DFT results

Crystal; Space group; Functional; Result
VSn₃Sr₄O₁₂; Fmmm, #69; HSE06; calculated band gap 2.75 eV
YSrB₁₂; P4/mmm, #123; r2SCAN; "absorption cross section per unit volume of a small sphere in water from 400 to 700 nm 4.4 μm²/μm³; absorption cross section per unit volume of a small sphere in water from 700 to 1350 nm 21 μm²/μm³"
SnInAgSc; Pmmm, #47; r2SCAN; "rigidity modulus 37.2 GPa; E-modulus 96.1 GPa; Poisson coefficient 0.29; density 7.57 g/cc; hydrostatic bulk modulus 76.9 GPa; universal anisotropy index (5G_V/G_R + K_V/K_R − 6) 0.17"
Ni₉La₂Ba; R3̄m, #166; r2SCAN; "d(log moment)/d(log volume) 2.64; hydrostatic bulk modulus 111 GPa"
CuFe₂Y₅; I4/mcm, #140; r2SCAN; "ρλ product along the least favorable axis 40.6 ×10⁻¹⁶ Ω m²; current spin polarization 32 %"
Cs₃BP₂; C2/c, #15; r2SCAN+rVV10; "average Bader charge of Cs 0.74 e; average Bader charge of B -1.12 e; average Bader charge of P -0.56 e"
ε-Ti2N; P42/mnm; r2SCAN; ρλ product along the least favorable axis 20.7 ×10⁻¹⁶ Ω m²
Ir₂CaSr; Amm2, #38; r2SCAN; ρλ product along the least favorable axis 32.6 ×10⁻¹⁶ Ω m²
C₆H₇NS; P1̄, #2; r2SCAN+rVV10 shifted to the HSE06 gap; "photon energy hν at the 1 per micron onset of direct absorption 3.33 eV; calculated offset of the absorption onset above the band gap 0.08 eV; photon energy hν at the 10 per micron onset of direct absorption 3.43 eV; α at 589 nm (direct transitions only) 0.00 per μm; theoretical maximum power conversion efficiency of a 0.5 μm thick solar cell from direct absorption 2.1 %"
Ra₃SiO₅; I4/mcm, #140; r2SCAN; CBM effective mass 0.32 mₑ
Ag₇Pd₅; C2/m, #12; r2SCAN; "distance between the nearest palladium and silver atoms 2.80 Å; minimum Pd–Pd interatomic distance 2.81 Å"
NiCe₂N₂; I4/mmm, #139; r2SCAN; "average Bader charge of Ce 1.71 e; average Bader charge of Ni -0.20 e; average Bader charge of N -1.61 e"